{"compound": "trigonal AgGaP₂S₆", "space_group": "P3̄1c", "method": "HSE06", "calculated band gap [eV]": 1.98}